Task: estimate the PET-OMAD-S (machine-learned potential) result for the (10-10) surface of MoWN2 (space group No. 164) (thickness t = 4.9 Å).
Answer: specific surface energy 1.84 J/m2

Task: estimate the DFT (PBE) result for the (010) surface of AlAgSeTe (space group No. 9) (thickness t = 8.8 Å).
Answer: electron affinity 3.78 eV

Task: estimate the MACE-MPA-0 (machine-learned potential) result for B2PN (space group No. 8).
Answer: polycrystalline P-wave velocity 9.871 km s⁻¹, vt (polycrystal) 5.505 km s⁻¹ and Debye characteristic temperature from elastic data 878.5 K

Task: estimate the r2SCAN meta-GGA result for the (010) surface of TiZrHfN3 (space group No. 44) (thickness t = 6.7 Å).
Answer: WF 2.25 eV